At the PBEsol+DMFT level, L12 Pt₃Ti shows a largest screened d-shell local moment in the paramagnetic phase of 0.110 Bohr magnetons, a maximum instantaneous local moment of a d shell of 1.553 Bohr magnetons and a QP mass enhancement of 1.078.

At the PBEsol+DMFT level, RhRb₃H₆ (No. 225) (-2.4% uniaxial strain along [110]) shows a largest screened d-shell local moment in the paramagnetic phase of 0.000 Bohr magnetons and a maximum instantaneous local moment of a d shell of 1.054 Bohr magnetons.

According to PBEsol+DMFT, Pd₃V (No. 221) (+2.4% biaxial strain in the (111) plane) (remark: not the ground state) has a largest screened d-shell local moment in the paramagnetic phase of 1.859 Bohr magnetons, a maximum instantaneous local moment of a d shell of 2.514 Bohr magnetons and a QP mass enhancement of 2.754.

At the PBEsol+DMFT level, VCdAg₂Te₄ (No. 121) shows a largest screened d-shell local moment in the paramagnetic phase of 1.429 Bohr magnetons, a maximum instantaneous local moment of a d shell of 2.242 Bohr magnetons and a QP mass enhancement of 2.429.

At the PBEsol+DMFT level, Nb₂AlLuO₈ (No. 8) shows a largest screened d-shell local moment in the paramagnetic phase of 0.000 Bohr magnetons and a maximum instantaneous local moment of a d shell of 1.373 Bohr magnetons.

According to PBEsol+DMFT, GaNi₂Co (No. 123) has a largest screened d-shell local moment in the paramagnetic phase of 1.163 Bohr magnetons, a maximum instantaneous local moment of a d shell of 1.666 Bohr magnetons and a QP mass enhancement of 3.041.

According to PBEsol+DMFT, LaRhP (I41md) (-1.6% uniaxial strain along [110]) has a largest screened d-shell local moment in the paramagnetic phase of 0.065 Bohr magnetons, a maximum instantaneous local moment of a d shell of 1.180 Bohr magnetons and a QP mass enhancement of 1.063.

At the PBEsol+DMFT level, Zr2NiIn (P4/mmm) shows a largest screened d-shell local moment in the paramagnetic phase of 0.111 Bohr magnetons, a maximum instantaneous local moment of a d shell of 1.048 Bohr magnetons and a QP mass enhancement of 1.092.

At the PBEsol+DMFT level, Ga₂Co₂LaB (No. 123) shows a largest screened d-shell local moment in the paramagnetic phase of 0.383 Bohr magnetons, a maximum instantaneous local moment of a d shell of 1.446 Bohr magnetons and a QP mass enhancement of 1.549.

According to PBEsol+DMFT, Ga₂Ni₂RuCuMo₂ (No. 21) has a largest screened d-shell local moment in the paramagnetic phase of 0.242 Bohr magnetons, a maximum instantaneous local moment of a d shell of 1.782 Bohr magnetons and a QP mass enhancement of 1.255.

According to PBEsol+DMFT, Hf3NbC4 (P4/mmm) has a largest screened d-shell local moment in the paramagnetic phase of 0.073 Bohr magnetons, a maximum instantaneous local moment of a d shell of 1.642 Bohr magnetons and a QP mass enhancement of 1.019.

At the PBEsol+DMFT level, SrMn2Bi2 (P-3m1) (on the lattice of CaMn2Bi2) shows a largest screened d-shell local moment in the paramagnetic phase of 3.978 Bohr magnetons and a maximum instantaneous local moment of a d shell of 4.048 Bohr magnetons.

At the PBEsol+DMFT level, RhIrSr₂N₂ (No. 47) shows a largest screened d-shell local moment in the paramagnetic phase of 0.083 Bohr magnetons, a maximum instantaneous local moment of a d shell of 1.187 Bohr magnetons and a QP mass enhancement of 1.046.

According to PBEsol+DMFT, HfAgNiCu (Pmmm) has a largest screened d-shell local moment in the paramagnetic phase of 0.048 Bohr magnetons, a maximum instantaneous local moment of a d shell of 1.013 Bohr magnetons and a QP mass enhancement of 1.105.

According to PBEsol+DMFT, Sn₂CuAu₂Co (No. 71) (-0.75% uniaxial strain along [100]) (remark: not the ground state) has a largest screened d-shell local moment in the paramagnetic phase of 0.583 Bohr magnetons, a maximum instantaneous local moment of a d shell of 1.481 Bohr magnetons and a QP mass enhancement of 1.653.

According to PBEsol+DMFT, RuNiGaAl (Pmmm) has a largest screened d-shell local moment in the paramagnetic phase of 0.059 Bohr magnetons, a maximum instantaneous local moment of a d shell of 1.386 Bohr magnetons and a QP mass enhancement of 1.175.

At the PBEsol+DMFT level, 1T-VSe2 (P-3m1) shows a largest screened d-shell local moment in the paramagnetic phase of 0.627 Bohr magnetons, a maximum instantaneous local moment of a d shell of 1.931 Bohr magnetons and a QP mass enhancement of 1.616.

According to PBEsol+DMFT, WTi₂Ge₂Si₄ (No. 21) has a largest screened d-shell local moment in the paramagnetic phase of 0.052 Bohr magnetons, a maximum instantaneous local moment of a d shell of 1.635 Bohr magnetons and a QP mass enhancement of 1.070.

According to PBEsol+DMFT, NiPtCo₂Cu₂ (No. 123) (-1% biaxial strain in the (001) plane) has a largest screened d-shell local moment in the paramagnetic phase of 1.425 Bohr magnetons, a maximum instantaneous local moment of a d shell of 1.804 Bohr magnetons and a QP mass enhancement of 3.940.

According to PBEsol+DMFT, CoCu₂Ba₂O₂Se₂ (No. 139) has a largest screened d-shell local moment in the paramagnetic phase of 2.844 Bohr magnetons and a maximum instantaneous local moment of a d shell of 2.888 Bohr magnetons.

At the PBEsol+DMFT level, GaIrTiMg (No. 216) shows a largest screened d-shell local moment in the paramagnetic phase of 0.052 Bohr magnetons and a maximum instantaneous local moment of a d shell of 1.628 Bohr magnetons.

At the PBEsol+DMFT level, Ni₂CoPtGe₂ (No. 99) shows a largest screened d-shell local moment in the paramagnetic phase of 0.453 Bohr magnetons, a maximum instantaneous local moment of a d shell of 1.448 Bohr magnetons and a QP mass enhancement of 1.600.

At the PBEsol+DMFT level, PdGeSe4 (P2/m) shows a largest screened d-shell local moment in the paramagnetic phase of 0.038 Bohr magnetons and a maximum instantaneous local moment of a d shell of 0.961 Bohr magnetons.

At the PBEsol+DMFT level, CoPt3O6 (Cmmm) (at 8 GPa) (remark: not the ground state) shows a largest screened d-shell local moment in the paramagnetic phase of 2.899 Bohr magnetons and a maximum instantaneous local moment of a d shell of 2.919 Bohr magnetons.